Calculated properties

OsK2O2F4 [C2/m] was studied in HSE (remark: doubtful: two programs disagree under PBEsol), where its E_form equals -2.03 eV per atom.